GeSb2S2Te2 [R3m] by rVV10 → ΔHf -0.17 eV/atom
FeCoO2 [P4/mmm], (110) surface, 6.3 Å film by revPBE (remark: not the ground state) → work function Φ 3.46 eV